DFT results

- La3Mg2Ga9 (space group Immm): DFT-r2SCAN ΔEf -0.57 eV atom⁻¹
- KCuOsCl₆ (space group #5): r2SCAN+rVV10 ΔEf -1.03 eV atom⁻¹
- La₃ZnGe (space group #2): DFT-r2SCAN ΔEf -0.51 eV atom⁻¹
- InAl₂Ge₂ (space group #164): DFT-r2SCAN ΔEf 0.05 eV atom⁻¹
- Tl₂CuCrBr₆ (space group #225): r2SCAN+U+rVV10 ΔEf -0.82 eV atom⁻¹
- Ti₄Rh₂N (space group #227): DFT-r2SCAN ΔEf -1.08 eV atom⁻¹
- SrRuSi₂ (space group #11): DFT-r2SCAN ΔEf -0.62 eV atom⁻¹
- YAcFe2O6 (space group Cm): r2SCAN+U ΔEf -2.81 eV atom⁻¹
- Rb₂KCdF₆ (space group #2): DFT-r2SCAN ΔEf -2.53 eV atom⁻¹
- CsTl₂V₃F₁₂ (space group #166): r2SCAN+U ΔEf -2.94 eV atom⁻¹
- KHgSb (space group #194): r2SCAN+rVV10 ΔEf -0.45 eV atom⁻¹
- Rb₃BAs₂ (space group #15): r2SCAN+rVV10 ΔEf -0.50 eV atom⁻¹
- K₃USn₂Se₆ (space group #12): r2SCAN+rVV10 ΔEf -1.19 eV atom⁻¹
- Hf₂NiN (space group #63): DFT-r2SCAN ΔEf -1.12 eV atom⁻¹
- C₇H₁₀OS₄Si (space group #2): r2SCAN+rVV10 ΔEf -0.12 eV atom⁻¹
- Pd5Bi4 (space group I4/m): DFT-r2SCAN ΔEf -0.22 eV atom⁻¹
- dimolybdenum phosphide (space group #11): DFT-r2SCAN ΔEf -0.46 eV atom⁻¹
- Ca₃Hf₂TaN₆ (space group #12): DFT-r2SCAN ΔEf -1.70 eV atom⁻¹
- ordered Ta₀.₅Nb₀.₅WB₂ (space group #25): DFT-r2SCAN ΔEf -0.64 eV atom⁻¹
- C₈H₂₀ClLiO₈ (space group #15): r2SCAN+rVV10 ΔEf -0.40 eV atom⁻¹
- Ti₃Ni₇ (space group #2): DFT-r2SCAN ΔEf -0.41 eV atom⁻¹
- Mg₂Rh₅InB₂ (space group #127): DFT-r2SCAN ΔEf -0.62 eV atom⁻¹
- Pa3Pu2O9 (space group I-4m2): DFT-r2SCAN ΔEf -3.71 eV atom⁻¹
- MgSn₄ (space group #14): DFT-r2SCAN ΔEf 0.08 eV atom⁻¹